SiH3SiH* dissociation into SiH3* and SiH* on the Co/Si-terminated CoSi(100) surface; rev-vdW-DF2; Si-Si distance in the transition state (breaking bond) 3.07 Å; magnitude of the transition state's imaginary frequency (rigid slab) 37 cm-1; net Bader charge on the adsorbate in the transition state 0.24 e; zero-point correction to the forward barrier -0.02 eV
Au [Fm-3m, no. 225], (001)[100] shear loading, all other σ_ij = 0; r2SCAN meta-GGA; strain normal to the plane (at 1.4% shear strain) 0.0 %; strain normal to the plane (at 3.5% shear strain) 0.5 %; strain normal to the plane (at 4.4% shear strain) 0.8 %; strain normal to the plane (at 5.2% shear strain) 1.1 %; strain normal to the plane (at 5.9% shear strain) 1.4 %; strain normal to the plane (at 6.5% shear strain) 1.7 %
MgO [Fm-3m, no. 225], under [111] uniaxial tensile stress; r2SCAN meta-GGA; volume change (at 15% tensile strain) 13.3 %
hydroxylated monoclinic ZrO2(-111) facet bearing 4.5 bridging OH groups per square nanometer, reaction MoCl5 → MoCl4* + Cl*, slab cell with a surface area of 1.33 nm²; ωB97M-V//r2SCAN+rVV10 (remark: r2SCAN+rVV10 missed its lab check on barriers; an unconfirmed saddle; other bonds change too; the saddle may be that of another motion); transition-state energy (relative to the separated reactants) -3.31 eV
tetragonal (P42/nmc) HfO2 with Gd on 3.12% of the cation sites and F on 1.56% of the anion sites, stress-free, one quasi-random Hf31GdO63F cell; r2SCAN+rVV10; effective coordination number of F 3.0; mean bond length of F 2.230 Å
free-standing Hf0.5Zr0.5O2 slab (parent phase: tetragonal P42/nmc, orientation: (112), cation layers: 8), orientation given for a 3.6 Å × 3.6 Å × 5.2 Å cell, alternating hafnium and zirconium planes, 1×2 lateral cell, bare surfaces; PBEsol on r2SCAN+rVV10 geometries (remark: not checked against measurements; the film left that phase as it relaxed, and what it became depends on the search); excess energy per surface area (mean of both faces, relative to the crystal) 1.416 J/m²; energy relative to the bulk monoclinic (P21/c) phase 511.6 meV per cation; magnitude of the difference between its faces' vacuum levels 0.00 eV
bare TiN(100), bis(tert-butylimido)bis(dimethylamido)molybdenum adsorbed on a full inhibitor layer of pyridine (bound by pyridine → C5H4N* + ½ H2; 4.5 per nm²), 1.78 nm² cell; rev-vdW-DF2//r2SCAN+rVV10 (remark: not checked against measurements); molecular adsorption energy (negative if bound) -0.60 eV
gaseous SiBr4, name: silicon tetrabromide; r2SCAN-D4//ωB97X-D3(BJ); adiabatic ionization energy 10.10 eV
Σ3 (112)[1-10] symmetric tilt grain boundary of CsCl-structured RuAl with B in interstitial sites, boundary loaded with 4.59 solute atoms per nm²; r2SCAN meta-GGA; shortest B-Ru distance 1.96 Å; shortest B-Al distance 2.09 Å; Bader charge of the B solute -0.94 e; expansion normal to the boundary, relative to the clean one 0.35 Å
Ga in place of one Nb atom in the top plane of the Nb(110) surface; rev-vdW-DF2 (remark: this method missed its lab check on pure metals); substitution energy (Ga taken from gaseous GaH3 minus 3/2 H2, Nb returned to solid Nb) -2.61 eV; segregation energy (from the like site 4.6 Å deep, negative if this site is favored) -0.40 eV
elementary step cyclo[CH(SiCl)CHCHCHCH]* → C5H5* + SiCl* on hexagonal MoSi2(10-11) (Si termination); harmonic transition-state theory on optB88-vdW//rev-vdW-DF2 (remark: the same calculation in rev-vdW-DF2 missed its lab check on barriers); log10 of the forward rate constant in s⁻¹ (200 °C) 2.9; log10 of the forward rate constant in s⁻¹ (300 °C) 4.8; log10 of the forward rate constant in s⁻¹ (400 °C) 6.1; log10 of the backward rate constant in s⁻¹ (300 °C, per site at unit coverages) 6.8
interstitially F-doped (110) twin boundary in MnP-type NiSi, boundary loaded with 1.47 solute atoms per nm²; RPBE (remark: not checked against measurements); segregation energy from the same sort of site in bulk NiSi (negative if bound) (most stable site) -0.85 eV
the gas-phase reaction MoF6 + H2O → MoF5(OH) + HF; PBE0-D3(BJ) (remark: not checked against measurements); reaction enthalpy at 298 K 10.8 kJ/mol; reaction entropy at 298 K and 1 bar 19 J/(mol K)
amorphous SiO2 with 4.1 OH/nm², reaction O-[C3H9Si]* + HfI4 → O-HfI3* + [C3H9Si]I at a full inhibitor layer of (dimethylamino)trimethylsilane (bound by SiMe3(NMe2) + H* → SiC3H9* + C2H7N; 2.8 per nm²), slab cell with a surface area of 1.45 nm²; r2SCAN+rVV10 (remark: one patch of a glass that a learned potential made; the slab has a lower form); Bader charge of the reacting O atom at the transition state -1.54 e; Bader charge of the reacting Si atom at the transition state 2.75 e; Bader charge of the reacting Hf atom at the transition state 2.18 e; Bader charge of the reacting I atom at the transition state -0.50 e
dissociative electron ionisation of an isolated Re(OH)2 molecule into Re(OH)⁺, neutral OH and 2 outgoing electrons; PBE0-D3(BJ)//ωB97X-D3(BJ) (remark: not checked against measurements; includes a large, rough spin-orbit shift; a ground state's spin is unsure); thermochemical threshold energy at 0 K 12.10 eV
the aqueous oxidation of the Ge-Si bond of GeH2(SiH3)-SiH3 (a cluster model of SiGe) by H2O2 with F⁻, 3 further explicit waters, etchant at 1 mol/L, its parts already together, multistep oxidation; PBE0-D3(BJ)/SMD//B3LYP-D4 (remark: this method missed its lab check; ωB97M-V's barriers for Ge and SiGe are far above those from measured etch rates); Gibbs energy barrier at 25 °C (largest rise from the reactants or any minimum reached first) 97.5 kJ/mol; log10 of the Eyring rate per bond in s⁻¹ (25 °C, 1 mol/L of preassociated etchant) -4.3
atomic N adsorbed on bare C54-TiSi2(001), surface concentration 0.64E14 cm-2; rev-vdW-DF2 (remark: not checked against measurements; may include a relaxation of the slab itself; the thin slab distorts; the surface is metastable, as it has a lower form); adsorption energy (negative if bound) -6.87 eV; adsorption energy (against half a free N2 molecule) -1.71 eV
O-deficient site (V_O) with added N close to the a-SiO2/a-InGaZnO4 interface, a-InGaZnO4 side of interface 1, d = 0.8 Å; HISS (remark: one site in one model; a metastable level in HSE06; the glass itself may hold the carrier; includes a wider rearrangement of the stack; the same calculation in HSE06 missed its lab check); transition level above valence band of amorphous InGaZnO4 (+3/+2) 2.95 eV; transition level above valence band of amorphous InGaZnO4 (+2/+1) 2.58 eV
isolated system of one neutral potassium atom and one neutral zirconium atom, lowest electronic state found, head-on collision, vs. center-of-mass energy; scalar-relativistic PBE0 (remark: not checked against measurements); distance of closest approach (at 1 eV) 2.251 Å; distance of closest approach (at 3 eV) 1.985 Å; distance of closest approach (at 10 eV) 1.680 Å; distance of closest approach (at 30 eV) 1.391 Å; distance of closest approach (at 100 eV) 1.072 Å; distance of closest approach (at 300 eV) 0.813 Å
the reaction SiH4* → SiH3* + H* on Rh(111) precovered with 1.3 acac per nm², 1.57 nm² cell, acac: acetylacetonate; optB88-vdW//rev-vdW-DF2 (remark: the same calculation in rev-vdW-DF2 missed its lab check on clean surfaces' barriers; it may split as it lands; the path may rise further; only an estimate, as no saddle converged; further bonds break past the saddle); activation barrier from the adsorbed reactant 0.00 eV
breaking of the silicon-hydrogen bond in SiH(GeH3)2-H (a molecular model of SiGe) by the F⁻ ion in water, 3 additional explicit water molecules, 1 M etchant, associative mechanism; ωB97M-V/SMD//B3LYP-D4 (remark: this method missed its lab check); gas-phase electronic part of the Gibbs energy barrier at 25 °C 6.1 kJ/mol; continuum solvation part of the Gibbs energy barrier at 25 °C 61.4 kJ/mol; zero-point part of the Gibbs energy barrier at 25 °C -1.0 kJ/mol; thermal enthalpy part of the Gibbs energy barrier at 25 °C -1.6 kJ/mol; entropic (-TΔS) part of the Gibbs energy barrier at 25 °C 57.5 kJ/mol
the gas-phase reaction Ga(acac) + H2O → Ga(OH) + Hacac, acac: acetylacetonato; ωB97M(2)//PBE0-D3(BJ) (remark: not checked against measurements); reaction enthalpy at 298 K 52.9 kJ/mol
Si42C10O64 model of amorphous silicon oxycarbide containing 9 at.% carbon and no hydrogen, reaction Si-O + HCl → Si-Cl + H-O of one molecule with one Si-O bond, one 1.68 Å bond chosen for a low-energy final state, first coordination shell 3 O + 1 C around the attacked Si and 2 Si around the leaving O, whose bond angle is 125°; r2SCAN+rVV10 (remark: not checked against measurements; the glass is a bond-switching model); energy of the molecule beside the bond before it reacts (relative to the free gas and the empty glass) -0.49 eV
a-InGaZnO4 obtained at a quenching rate of 270 K ps⁻¹, Ga atom (neighbours O at 1.81, 1.89, 1.95 and 2.17 Å; H at 1.58 Å; nearest metal Zn at 2.88 Å; 1.58 Å from the defect) at interstitial H (charge -1; as H on metal; nearest metals Ga at 1.6 Å, Ga at 2.2 Å, In at 2.2 Å, Ga at 2.8 Å and Zn at 3.0 Å); r2SCAN ΔSCF (remark: not checked against measurements; a learned potential made the glass; usually not the lowest form at this charge; without the cell's charged background, about 0.2 eV higher per unit of positive charge); core-level Ga 2p binding-energy shift (relative to its element's mean in the defect-free film) -0.33 eV